Computed values

1. WBe3 in #164: r²SCAN heat of formation -0.14 eV/atom
2. ThNi3 in #71: r2SCAN+rVV10 heat of formation -0.33 eV/atom
3. Rh2Ge3Te2Se in #2: r2SCAN+rVV10 heat of formation -0.35 eV/atom
4. Mn5As4 in #215: r²SCAN heat of formation -0.33 eV/atom